Computed values

Within r2SCAN+rVV10, aluminum and phosphorus co-doped HfO2, monoclinic P21/c polymorph, 9.38% and 9.38% of cation sites respectively (fully relaxed Hf26Al3P3O64 supercell, one special quasi-random structure) is found to have a mean Born effective charge of Al of 3.31 e, a mean Born effective charge of Hf of 5.06 e, a mean Born effective charge of P of 4.07 e and a mean Born effective charge of O of -2.40 e. polar orthorhombic (Pca21) ZrO2 with Al on 3.12% of the cation sites and H on 1.56% of the anion sites (fully relaxed Zr31AlO63H supercell, one special quasi-random structure) was studied in r2SCAN+rVV10, where its mean Born effective charge of Al equals 3.46 e, its mean Born effective charge of Zr equals 5.35 e, its mean Born effective charge of O equals -2.67 e and its mean Born effective charge of H equals -0.90 e.